First-principles data

L12 TiPt3 (Pm-3m) was studied in MS-B86bl (remark: doubtful: it includes the strain energy of another functional's geometry), where its formation energy equals -0.94 eV/atom.

ordered TiSi0.5Ge0.5 (P21/c) (2 + 2 superlattice) was studied in MACE-MPA-0 (machine-learned potential), where its formation energy equals -0.67 eV/atom.

ZnAsP (R3m) was studied in RPA@r2SCAN (remark: doubtful: it includes the strain energy of another functional's geometry), where its formation energy equals 0.18 eV/atom.

TiNi2Pt2 (P2/c) (2 + 2 superlattice) was studied in DFT (r2SCAN), where its formation energy equals -0.22 eV/atom.